{"compound": "(111)-oriented FeB surface", "space_group": "No. 63", "system": "B-terminated, with Fe beneath", "method": "r2SCAN meta-GGA", "mean in-plane tensile surface stress [N/m]": 4.1}
{"compound": "(100)-oriented PtO surface", "space_group": "No. 131", "system": "terminated by half a layer of PtO2, with Pt beneath", "method": "r2SCAN meta-GGA", "mean in-plane tensile surface stress [N/m]": 2.2}